We ran PET-OMAD-S (machine-learned potential) on cubic BiTe in Fm3̄m (+1% biaxial strain in the (110) plane) and found that its strain energy E_s is 0.567 meV atom⁻¹ and its average of the two in-plane principal stresses (tension taken as positive) is 0.258 GPa.